First-principles data

crystal  symmetry  measured  functional  bulk modulus [GPa]
colquiriite-type lithium strontium aluminum fluoride  -  -  r²SCAN+rVV10  68
GeAs4Te7  P-3m1  -  r²SCAN  27
TaZrSi  Pnma  -  r²SCAN  171
Co6H  P-31m  -  r²SCAN  217
LaIrO4  P21/c  -  r²SCAN  67
GaPd5Dy  P4/mmm  -  r²SCAN  142
NbZr3C4  C2/m  -  PBEsol  257
Bi4Sb2S9  C2/c  -  r²SCAN+rVV10  25
Ag32IrSc31  Im-3m  -  r²SCAN  88
NbLuCa2O6  P2_1/c  -  r²SCAN  157
niobium metal  Im-3m  bulk modulus 170.3 GPa (bcc)  r²SCAN  176
Sr2PtZn3  Cm  -  r²SCAN  43